crystal, case, theory, remark, barrier height from the separately adsorbed reactants [eV]
reaction Rh(cod)* + O* → Rh* + cyclo[CH(O)CH2CH2CHCHCH2CH2CH]* on Rh(111), "cod: 1,5-cyclooctadiene", rev-vdW-DF2, "this method missed its lab check; a much lower path may exist; only an estimate, as no saddle converged", 2.49
reaction Ir(EtCp)(chd)* + O* → Ir(cyclo[CH2CHCHCHCHCH])(EtCp)* + OH* on Ir(111) precovered with 7.4 O per nm², "1.61 nm² cell, chd: 1,3-cyclohexadiene", optB88-vdW//rev-vdW-DF2, "the same calculation in rev-vdW-DF2 missed its lab check on clean surfaces' barriers; includes a transfer of charge that depends on the cell, and is probably overstated; an adsorbed state may be short-lived; the barrier may be too high, as the path starts above the reactants' lowest state", 0.87
the reaction CH* + O* → OH* + C* on Ru(10-11), -, optB88-vdW//rev-vdW-DF2, the same calculation in rev-vdW-DF2 missed its lab check, 1.93
reaction MoO2(acac)2* + O* → MoO2(acac)* + CH3C(O)2CHC(CH3)O* on Mo(321), acac: acetylacetonate, RPBE//rev-vdW-DF2, "the barrier may be far too high, as the path may not begin at the reactant's lowest pose; only an estimate, as no saddle converged", 2.07